## CsCeP2S6 (space group P2_1/c)
HSE06 results
theoretical lowest direct bandgap: 3.86 eV

## RbNaZn3O4 (space group Cm)
HSE06 results
theoretical lowest direct bandgap: 2.93 eV
bandgap calculated with spin–orbit coupling (SOC): 2.93 eV

## CsTbS2 (space group P6_3/mmc)
HSE06 results
remark: 4f levels left out
theoretical lowest direct bandgap: 3.70 eV

## Ag3In3SnS8 (space group R-3m)
HSE06 results
theoretical lowest direct bandgap: 0.95 eV
bandgap calculated with spin–orbit coupling (SOC): 0.94 eV
theoretical min. direct gap (incl. SOC): 0.94 eV

## C7H7BF3KO (space group Pca2_1)
HSE06 results
theoretical lowest direct bandgap: 5.00 eV
bandgap calculated with spin–orbit coupling (SOC): 4.99 eV

## Rb2(HF)(BF4)F (space group Cm)
HSE06 results
theoretical lowest direct bandgap: 8.95 eV
bandgap calculated with spin–orbit coupling (SOC): 8.94 eV

## Sr4AsI5 (space group C2/m)
HSE06 results
theoretical lowest direct bandgap: 2.63 eV
bandgap calculated with spin–orbit coupling (SOC): 2.56 eV
theoretical min. direct gap (incl. SOC): 2.59 eV

## SrPuRuO6 (space group P-31c)
HSE06 results
theoretical lowest direct bandgap: 2.42 eV

## NaCaBr3 (space group R-3)
HSE06 results
theoretical lowest direct bandgap: 5.86 eV
bandgap calculated with spin–orbit coupling (SOC): 5.71 eV
theoretical min. direct gap (incl. SOC): 5.71 eV

## β-Sr2SiO4 (space group P21/c)
GW (G0W0 from r2SCAN) results
theoretical lowest direct bandgap: 7.53 eV
spectral weight of the quasiparticle peak at the VBM: 0.79
quasiparticle residue at the bottom of the conduction band: 0.86
bandgap calculated with spin–orbit coupling (SOC): 7.50 eV
theoretical min. direct gap (incl. SOC): 7.53 eV

## C17H14O7 (space group P-1)
HSE06 results
theoretical lowest direct bandgap: 2.72 eV
bandgap calculated with spin–orbit coupling (SOC): 2.69 eV

## NaBa2CeS4 (space group P2/m)
HSE06 results
theoretical lowest direct bandgap: 2.42 eV

## Tl2CeUS4 (space group P2/m)
HSE06 results
theoretical lowest direct bandgap: 1.48 eV

## C16H12Cl2N2S3 (space group C2/c)
HSE06 results
theoretical lowest direct bandgap: 3.81 eV
bandgap calculated with spin–orbit coupling (SOC): 3.76 eV

## Na4CuO3 (space group Cc)
r2SCAN results
theoretical lowest direct bandgap: 1.10 eV

## Tl2FeF5 (space group P4/mmm)
HSE06 results
theoretical lowest direct bandgap: 4.13 eV
bandgap calculated with spin–orbit coupling (SOC): 4.08 eV